Calculated properties

V8Rh (#139), point defect Ti_V (next to 8 V), 1 of 24 replaced / r2SCAN+rVV10 / DOS near EF (about ±0.4 eV): 1.115 states/eV per atom